Crystal & System & Functional & Remark & Quadrupole coupling C_Q of ¹⁷O [MHz] \\
\hline
a-InGaZnO4 (cooling rate 3 K/ps) & O atom (bonded to 1 In, 1 Ga and 2 Zn; 2.25 Å from the defect) at interstitial H (charge -1; as H on metal; nearest metals Zn at 1.6 Å, Ga at 2.0 Å, Zn at 2.2 Å, Zn at 2.8 Å and Ga at 2.9 Å) & LAK on r2SCAN geometries & such values missed their lab check; a learned potential made the glass; usually not the lowest form at this charge; the sign means little, as η is near 1 & -1.46 \\